LAK on r2SCAN geometries predicts that an O atom (bonded to 3 In; 3.47 Å from the defect) at an O vacancy (charge +2; the missing O was bonded to 2 In and 1 Ga; nearest metals Ga at 1.7 Å, In at 2.5 Å, In at 2.7 Å, Zn at 3.1 Å and In at 3.4 Å) in InGaZnO4 in a low-density amorphous state at 4.75 g/cm³ (remark: such values missed their lab check; a learned potential made the glass) has a nuclear quadrupole coupling constant C_Q of ¹⁷O of 3.64 MHz.